Computed values

Crystal	Case	Functional	Remark	Result
In_n cluster (n = 5) adsorbed on a 1T-phase HfS2 monolayer	lowest-energy structure lying parallel to the surface	r2SCAN+rVV10	-	minimum intra-cluster In-In bond length 3.65 Å; minimum distance to surface S atoms 2.79 Å; total Bader charge of the cluster 3.07 e; net Hirshfeld spin moment of the cluster 0.0 μB; cluster–support adhesion energy, E_adh (gas-phase cluster fixed in the adsorbed geometry as reference, positive for binding) 6.81 eV
In3/Pt(111)	energetically best mounded or standing shape	r2SCAN+rVV10	the program warned about an electronic state	minimum intra-cluster In-In bond length 3.02 Å; minimum distance to surface Pt atoms 2.62 Å; total Bader charge of the cluster 1.37 e; net Hirshfeld spin moment of the cluster 0.0 μB; cluster–support adhesion energy, E_adh (gas-phase cluster fixed in the adsorbed geometry as reference, positive for binding) 7.43 eV